We ran r2SCAN+rVV10 on an isolated slab of 4 cation layers cleaved from bulk rutile SnO2 (P42/mnm) along the (110) plane (2×1 cell, with 1 × (O replaced by 2 F) on each face per 43 Å² cell) (remark: not checked against measurements) and found that its tensile surface stress along the 6.40 Å in-plane lattice vector (compression negative) is 1.42 N/m, its surface stress component perpendicular to the 6.40 Å axis (positive in tension) is 0.07 N/m and its unsigned shear surface stress along the cell's 6.40 Å side is 0.00 N/m.